Calculated properties

[TASK] oxygen vacancy with incorporated nitrogen near the interface between amorphous HfO2 and the amorphous In2O3 beneath it, 2.0 Å from interface 1 on the amorphous HfO2 side (remark: one site in one model; a metastable level in HSE06; the defect moves or rebonds away from this site; includes a wider rearrangement of the stack; the same calculation in HSE06 missed its lab check): thermodynamic transition level ε(+4/+3) relative to the valence band maximum of amorphous In2O3 = 1.56 eV, thermodynamic transition level ε(+3/+2) relative to the valence band maximum of amorphous In2O3 = 1.04 eV